Task: estimate the DFT-r2SCAN result for the (101) surface of Ir3Si (I4/mcm).
Answer: H<sub>2</sub>O adsorption energy using the regularized-restored SCAN (r²SCAN) functional -0.68 eV, NH<sub>3</sub> adsorption energy using the regularized-restored SCAN (r²SCAN) functional -1.37 eV and r2SCAN adsorption energy difference (H<sub>2</sub>O minus NH<sub>3</sub>) 0.687 eV

Task: estimate the DFT-r2SCAN result for a (10-14)-oriented surface of NiP<sub>2</sub>W (P6<sub>3</sub>/mmc, hexagonal).
Answer: E<sub>ads</sub>(H) from r2SCAN -0.93 eV, E<sub>ads</sub>(S) from r2SCAN -1.902 eV and r2SCAN-calculated ΔΔE_ads(H − S) 0.98 eV

Task: estimate the r2SCAN+U result for Li7W5O16 (P1).
Answer: magnetization M 0.00 μ_B/atom

Q: What does rev-vdW-DF2 give for a (01-18)-oriented surface of La<sub>4</sub>N<sub>3</sub> (R-3m, rhombohedral)?
A: The workfunction is 2.49 eV.

Task: estimate the r2SCAN+rVV10 result for N<sub>6</sub>Y<sub>8</sub>Zr (R-3, rhombohedral).
Answer: ΔE<sub>f</sub> -1.58 eV atom⁻¹

Q: What does DFT-r2SCAN give for Bi<sub>12</sub>CoO<sub>20</sub> sillenite (remark: the magnetic order is undecided)?
A: The largest local moment is 2.93 μB, the magnetization is 0.11 T and the energy change from FM to the most stable non-FM ordering is 0.0 meV per magnetic atom.

Task: estimate the the study of adsorption in HSE06 (starting from r2SCAN's structures) result for the (001) surface of NdGaSb2 (I-42d) (slab: large).
Answer: CO adsorption energy (HSE06) -0.54 eV

Q: What does DFT-r2SCAN give for Er<sub>2</sub>InTe (R-3m, rhombohedral)?
A: The density ρ is 8.40 g/cm^3, the signed distance to the hull of all other phases (positive above) is 84 meV per atom and the total density of states (TDOS) at E<sub>F</sub> is 0.36 per eV per atom.